First-principles data

TiVC2 (R-3m), -1% (11-20) biaxial strain by GFN1-xTB (tight binding) -> total energy per atom referenced to zero strain 2.412 meV atom⁻¹, average in-plane stress (σxx + σyy)/2 (tensile > 0) -4.388 GPa